Calculations on PdCoTiZr (P4mm) with GGA-PBEsol (remark: doubtful: it relaxed to a cell whose proportions differ from the given one's by over 8%) yield a V/N of 15.2 Å³/atom.
With GGA-PBEsol, we obtain for Cd3Mg2SeTe4 (I-4m2) a V/N of 32.3 Å³/atom.
Calculations on BaMgAg2In2 (P-3m1) with optB86b-vdW yield a V/N of 26.1 Å³/atom.
Calculations on KIrSe2 (P-3m1) with GAM yield a V/N of 24.3 Å³/atom.
With HSE06+D3, we obtain for HfBr4 (P2/c) a V/N of 34.4 Å³/atom.
With PET-MAD-S 1.6 (machine-learned potential), we obtain for V2WTaGe2 (P4mm) a V/N of 14.7 Å³/atom.
With MACE-MPA-0 (machine-learned potential), we obtain for Al5CoLa (P4/mmm) (under 4.5 GPa) a V/N of 17.6 Å³/atom.
Calculations on Mg2CdZn2Se5 (R3m) (+0.5% biaxial strain in the (0001) plane) with GGA-PBEsol yield a V/N of 25.1 Å³/atom.